Simulation summary

With SCAN+rVV10, we obtain for CdGa4In in I-4m2 (remark: doubtful: it includes the strain energy of another functional's geometry) a mixing enthalpy with respect to Fd-3m InGa2 and Fd-3m CdGa2 of -19.86 meV/atom.